{"formula": "gaseous SeMe2", "case": "name: dimethylselenium", "xc": "binary-encounter-Bethe (BEB) theory on G0W0 levels//ωB97X-D3(BJ)", "remark": "not checked against measurements", "Maxwellian electron-impact ionization rate coefficient at Te = 2 eV [m³/s]": 6e-16, "Maxwellian electron-impact ionization rate coefficient at Te = 3 eV [m³/s]": 3.7e-15, "Maxwellian electron-impact ionization rate coefficient at Te = 5 eV [m³/s]": 2e-14, "Maxwellian electron-impact ionization rate coefficient at Te = 10 eV [m³/s]": 9e-14}
{"formula": "amorphous In-Ga-Zn-O (In:Ga:Zn = 1:3:2)", "case": "O atom (bonded to 1 In, 2 Ga and 1 Zn at 1.98 to 2.23 Å), defect-free, quenched sample 8", "xc": "LAK on r²SCAN geometries", "remark": "such values missed their lab check; a learned potential made the glass", "C_Q(¹⁷O) [MHz]": 2.20}
{"formula": "otherwise H-saturated Ge(001)(2×1)", "case": "reaction CH2CH(CH3)2* → H* + CH2C(CH3)2(g) (β-hydride elimination; the group's β H atom goes to the Ge atom that bore the alkyl) at the two atoms of one dimer (Ge-CH2CH(CH3)2 and Ge-H), 2.56 nm² cell", "xc": "HSE06-D3(BJ)//r²SCAN+rVV10 with a ωB97M-V cluster correction", "remark": "not checked against measurements", "energy barrier [eV]": 3.31, "reverse activation energy from the adsorbed products [eV]": 2.20}
{"formula": "monoclinic O₂Zr", "sg": "P2₁/c", "case": "O-Si pair (Oᵢ–Si_Zr), charge +1, at a 3-fold site of O, C1 symmetry", "xc": "RPBE at r²SCAN's lattice", "length of the defect's O-O bond [Å]": 1.371, "interatomic distance d_Si–O from the defect Si, averaged over 2 adjacent O atoms [Å]": 1.767}
{"formula": "surface step H₂* → 2 H* over Si-terminated NiSi₂(111) carrying 9.5 Cl per nm²", "case": "1.15 nm² cell", "xc": "rev-vdW-DF2", "remark": "the surface itself rearranges; DFT didn't follow the whole path", "H–H distance at the transition state (breaking bond) [Å]": 1.14, "absolute value of the transition-state imaginary frequency, frozen slab [cm^-1]": 754, "total net Bader charge of the adsorbed species in the TS geometry [e]": -0.20, "zero-point energy contribution to the forward activation barrier [eV]": 0.02}
{"formula": "NbB2", "sg": "P6/mmm", "case": "Li migration by the vacancy mechanism, on Nb's site, paired with a vacancy of Nb", "xc": "RPBE on r²SCAN geometries", "remark": "not checked against measurements", "vacancy–solute binding energy, positive for attraction [eV]": 0.01}
{"formula": "rutile O₂Ti", "sg": "P4₂/mnm", "case": "Cu-for-Ti substitution, net spin 2 μB at charge -1 and 1 μB at charge -2", "xc": "r²SCAN", "remark": "depends on the cell's size", "ΔQ in the one-dimensional configuration coordinate diagram (-1/-2) [amu^½ Å]": 1.34, "maximum displacement of any atom between the q = -1 and q = -2 geometries [Å]": 0.10}
{"formula": "H diffusion along the Σ7 (0001) twist grain boundary in hcp Ru", "xc": "PBEsol", "remark": "the same calculation in r2SCAN missed its lab check", "energy difference between substitutional H and the most stable state of H there [eV]": 1.82, "energy of H in the interstitial position above its ground-state configuration there [eV]": 0.00}
{"formula": "ferroelectric orthorhombic HfO₂", "case": "Mg-C pair (Mg_Hf–C_O), charge +1, spin 1/2, on the O site with 3 Hf at a mean 2.10 Å, about C1 symmetry, nucleus: O with 4 Hf at 2.09 to 2.29 Å, 2.59 Å from the atom with the most spin", "xc": "HSE06", "remark": "the electron may be partly the host's own", "¹⁷O isotropic hyperfine coupling constant [MHz]": -9.40, "axial component of the ¹⁷O hyperfine tensor, (A∥ − A_iso)/2 [MHz]": -3.34, "nuclear quadrupole coupling constant of ¹⁷O [MHz]": -1.27, "asymmetry parameter η": 0.43, "∫(ρ↑ − ρ↓) dV over the atom's Voronoi cell [electrons]": 0.025, "s-orbital spin population in the atom's PAW sphere [electrons]": 0.001}
{"formula": "nitrogen substituting for oxygen in amorphous gallium zinc oxide with Ga:Zn = 2:1", "case": "at an O site originally bonded to Ga at 1.94 Å, Zn at 1.97 Å, Zn at 1.98 Å, Ga at 2.13 Å", "xc": "HSE06", "remark": "a learned potential made the glass; not checked against measurements, and a related check on crystals missed; a single hole may be bound too weakly; one site in one model; includes a lasting rearrangement of the glass", "effective U of the defect [eV]": -0.81}
{"formula": "uncoated rutile-phase GeO₂(110)", "case": "ordered monolayer of the sulfonic acid C12H26O3S (R-SO3H → RSO3* + H*, R = dodecyl, H* on a surface anion), 3.74 molecules per nm², 2 per cell", "xc": "r²SCAN+rVV10 on rev-vdW-DF2 geometries", "remark": "this kind of calculation missed its lab check; sensitive to the slab's thickness; such changes were mostly too negative", "work function change upon coating (vacuum level shift, no band bending) [eV]": -2.01}
{"formula": "an extra O atom in amorphous Ru50Ti50", "case": "in one cell, at the most stable site, with nearby atoms Ti 1.99, Ti 2.04, Ti 2.06, Ti 2.07, Ru 2.15 Å away, without zero-point energy", "xc": "RPBE on rescaled r²SCAN geometries", "remark": "not checked against measurements; a learned potential made the glass", "absorption energy per atom at the most stable site relative to triplet-state O₂ gas [eV]": -3.71}
{"formula": "SiH₃SiH₂SiH₂ adsorbed on Ni-terminated δ-Ni₂Si(100) (axes b < a < c) precovered with 2.9 PF₃ per nm²", "case": "1.05 nm² cell", "xc": "rev-vdW-DF2", "remark": "this method missed its lab check on clean surfaces; the layer rearranges into a higher form than its reference, and a lower one may exist; an adsorbate has partly split", "E_f (vs. SiH₄(g), H₂(g)) [eV]": -2.88, "coverage-induced change in adsorption energy from the clean surface (positive if weaker) [eV]": 0.86}
{"formula": "In-Ga-O in the amorphous phase (In:Ga at. ratio 3:1)", "case": "O atom (bonded to 2 In and 2 Ga; 2.28 Å from the defect) at an O vacancy (charge +2; the missing O was bonded to 3 In and 1 Ga; nearest metals In at 2.2 Å, Ga at 2.2 Å, In at 2.3 Å, In at 2.5 Å and In at 3.3 Å)", "xc": "HSE06 on r²SCAN geometries", "remark": "such values missed their lab check; a learned potential made the glass; the structure isn't a minimum in HSE06", "C_Q(¹⁷O) [MHz]": 2.28}
{"formula": "clean AlN(101̄0) surface", "case": "Hf atom (in C9H17HfN2; bonded to 2 N and 5 C, and to 2 N of the surface) of reacted HfCp(NMe2)3 (split into C9H17HfN2 (on Al and N) and C2H6N (on Al)), coverage 0.59 per nm²", "xc": "HSE06 ΔSCF on r²SCAN+rVV10 geometries", "remark": "its lab check passed, but had no case like this; its calibration, in a metal, may not carry over; other products may be lower; less sure, as electrons probably drifted into a level that the hole pulls down; less sure for a transition metal in a compound", "binding energy Eb of the hafnium 4f7/2 level with respect to the vacuum level of the surface without adsorbates (calibrated to one measured line) [eV]": 21.58}
{"formula": "CO₂* → CO* + O* on Ir(211) with 5.5 × 10¹⁴ O atoms/cm² present beforehand", "case": "1.09 nm² cell", "xc": "rev-vdW-DF2", "remark": "not checked against measurements", "surface reaction energy ΔE, each adsorbate in its own cell [eV]": -0.03}
{"formula": "t-phase (P42/nmc) HfO₂ with Al and Y dopants on 3.12% and 3.12% of the cation sites and compensating vacancies on 1.56% of the O sublattice", "case": "stress-free, one quasi-random Hf30AlYO63 cell", "xc": "PBEsol", "remark": "not checked against measurements; the tetragonal cell is distorted, and is tetragonal only on average", "mean optical dielectric constant": 5.02}
{"formula": "α-cristobalite SiO2(101) with 4.9 single silanols per nm²", "case": "reaction O-ZnMe* + H → O-Zn(CH2)* + H2 (hydrogen abstraction by a radical; following O-H* + ZnMe2 → O-ZnMe* + CH4; the grafted Zn is bonded to one O of the surface), 1.63 nm² cell", "xc": "r²SCAN+rVV10", "Bader charge on the reacting C atom in the transition state [e]": -0.42}
{"formula": "TiN/o-ZrO₂/TiN stack in short circuit ((001)-oriented Pca2_1 film, Ti-terminated (111) electrodes)", "case": "8 cation planes thick, rock-salt TiN strained to fit the film, abrupt single-domain model, polarization counted from cubic fluorite, with 1 O removed for each outermost cation at its top interface", "xc": "PBEsol on r²SCAN+rVV10 geometries", "remark": "not checked against measurements", "energy difference between polarization states (up minus down) [J m-2]": -0.11}
{"formula": "initially bare Si(100), with buckled dimers (p(2×2)), after adding 13.5 F per nm²", "case": "one impact of a neutral 25 eV Cl atom, incident along the normal, aimed at a point 0.1 Å from the highest Si atom, on a line that passes 1.30 Å from F 0.8 Å above the top and 1.50 Å from F 0.6 Å above the top, slab at 0 K", "xc": "r²SCAN", "remark": "not checked against measurements; one trajectory, not a mean", "net reaction energy of the Cl impact, relaxed slab with Cl and all ejecta at rest, against the untouched slab and free projectile [eV]": 0.23}
{"formula": "the aqueous cleavage of the In-O bond of In(OH)2(H2O)-OIn(OH)2(H2O) (a cluster model of In2O3) by H2SO4", "case": "3 further explicit waters, etchant at 1 mol/L, its parts already together, a path on which the metal first binds the new group", "xc": "ωB97M-V/C-PCM//B3LYP-D4", "remark": "this method missed its lab check; the change with temperature is unreliable; the metal has fewer neighbors than in many solids, so may react far more easily than its film; the metal may hold too few waters; ωB97M-V's barriers on metals are below measured ones; forms with a further bridge, which can be much lower, were left out", "log10(k_Eyring/s⁻¹) per bond at 80 °C with 1 mol/L pre-associated etchant": 5.3, "log10(k_Eyring/s⁻¹) per bond at 160 °C with 1 mol/L pre-associated etchant": 6.7}
{"formula": "Ta(110) (clean surface)", "case": "Cl atom (bonded to 3 Ta of the surface) of the adsorbed product of the step TaCl5 → TaCl4* + Cl*, coverage 0.81 per nm²", "xc": "PBEsol ΔSCF on r²SCAN+rVV10 geometries", "remark": "its lab check passed, but had no case like this; the product may have lower forms", "Cl 2p3/2 BE (vs. EF, one-point calibration to experiment) [eV]": 199.83}
{"formula": "4H-CSi", "case": "B-Al pair (B_Si–Al_Si), 4H polytype, charge -1, spin 1/2, on the hexagonal site of Si and the quasi-cubic site of Si, about Cs symmetry, nucleus: Si with 4 C at 1.86 to 1.89 Å, 1.86 Å from the atom with the most spin", "xc": "HSE06", "remark": "the isotropic part lacks core polarization", "²⁹Si principal hyperfine coupling constant (smallest in magnitude) [MHz]": 26.0, "²⁹Si A-tensor principal component of second-largest magnitude [MHz]": 26.3, "largest-magnitude principal value of the ²⁹Si hyperfine tensor [MHz]": 28.2}
{"formula": "In-Zn-O in the amorphous phase (In:Zn at. ratio 5:1)", "case": "O atom (bonded to 3 In; 2.90 Å from the defect) at interstitial H (charge -1; as H on metal; nearest metals In at 1.9 Å, In at 1.9 Å, In at 3.2 Å, In at 3.2 Å and In at 3.5 Å)", "xc": "HSE06 on r²SCAN geometries", "remark": "such values missed their lab check; a learned potential made the glass; usually not the lowest form at this charge; includes a lasting rearrangement of the glass", "C_Q(¹⁷O) [MHz]": 3.15}
{"formula": "Cl diffusion within the Σ5 symmetric tilt grain boundary with (210) boundary plane and [001] tilt axis in fcc Ag", "xc": "r²SCAN", "remark": "this method missed its lab check", "migration energy of the Cl–vacancy pair on Ag sites along [001] [eV]": 0.40, "migration energy of the Cl–vacancy pair on Ag sites along [12̄0] [eV]": 0.54, "energy barrier for Cl interstitial or interstitialcy migration along [001] [eV]": 0.25}
{"formula": "Mo(110) (clean)", "case": "band of the antisymmetric Mo-O stretch of O bonded to C and three Mo (one mode per cell) at the reacting site before the step OMe* → O* + CH3* (earlier: OMe is adsorbed alone), 1.1 nm² cell", "xc": "PBEsol", "remark": "not checked against measurements", "IR intensity per cell with the field normal to the surface [km/mol]": 0.0}
{"formula": "theta-Al2O3", "sg": "C2/m", "case": "vacancy of O next to a vacancy of O, charge -1, spin 1/2, on the O site with 3 Al at a mean 1.83 Å and the O site with 3 Al at a mean 1.79 Å, about C1 symmetry, nucleus: Al with 4 O at 1.89 to 2.07 Å, with the most spin", "xc": "HSE06", "remark": "the isotropic part lacks core polarization", "²⁷Al Fermi contact coupling A_iso [MHz]": 764, "²⁷Al anisotropic hyperfine constant b (A∥ = a + 2b) [MHz]": 18.2}
{"formula": "NbN", "sg": "P-6m2", "case": "Rh on Nb's site, rich limits set by the pure elements or spontaneous vacancies, ignoring other compounds", "xc": "r²SCAN", "remark": "not checked against measurements", "Rh impurity formation energy in the Nb-rich limit, referenced to bulk Rh [eV]": 3.88, "Rh impurity formation energy in the N-rich limit, referenced to bulk Rh [eV]": 1.22}
{"formula": "oxidative addition PtCl₂(CO)(g) + HBr(g) → PtHBrCl₂(CO)(g)", "xc": "transition-state theory with Eckart tunneling on ωB97M-V//ωB97X-D3(BJ)", "remark": "this method missed its lab check on rates; overstated, as the saddle lies below the reactants; may be far slower at low pressure", "log10(k∞/k_coll) at 100 °C": -3.4, "log10(k∞/k_coll) at 200 °C": -3.5, "log10(k∞/k_coll) at 300 °C": -3.5, "log10(k∞/k_coll) at 400 °C": -3.5}
{"formula": "bare hexagonal La₂O₃(0001) surface", "case": "Si atom (in Cl4Si2; bonded to 2 Cl and Si, and to O of the surface; one of 2 alike) of reacted Si2Cl6 (split into Cl4Si2 (on La and O) and 2 × Cl (on La)), coverage 0.83 per nm²", "xc": "r²SCAN ΔSCF on r²SCAN+rVV10 geometries", "remark": "its lab check passed, but had no case like this; other products may be lower; a little less sure, as it converged slowly", "binding energy Eb of the silicon 2p3/2 level with respect to the vacuum level of the surface without adsorbates (calibrated to one measured line) [eV]": 106.69}
{"formula": "Ga7AlAs8", "sg": "F-43m", "case": "interstitial Ta, an ordered alloy, in the growth that favours it most, with chemical potentials relative to the elements of -0.51 eV for Ta", "xc": "r²SCAN with HSE06 band edges", "remark": "a lower state may be missing; an unsure finite-size correction; not checked against measurements", "E_f(q = +5, EF = E_VBM) [eV]": 3.52, "E_f(q = +4, EF = E_VBM) [eV]": 3.25}
{"formula": "orthorhombic SiTi", "sg": "Pnma", "case": "Fe in solid solution, rich limits set by the pure elements or spontaneous vacancies, ignoring other compounds", "xc": "RPBE on r²SCAN geometries", "remark": "the same calculation in r2SCAN missed its lab check", "equilibrium activation energy Q for diffusion via Ti vacancies in the Ti-rich limit, measured from its lowest-energy site [eV]": 7.88, "Si-rich equilibrium activation enthalpy of diffusion via V_Ti, with its most stable site as the zero of energy [eV]": 4.30}